RuNbO4 in Cmmm, (010) surface by r2SCAN+rVV10 -> surface energy 1.55 J m⁻²
AlMn8Zr2Hf (1 1 0) in Cm by r2SCAN -> surface energy 1.86 J m⁻²
Cd2Ca2P3 (1 0 0) in C2/m by r2SCAN -> surface energy 0.69 J m⁻²
BiCaS2I (0 0 1) in C2/m by r2SCAN -> surface energy 0.19 J m⁻²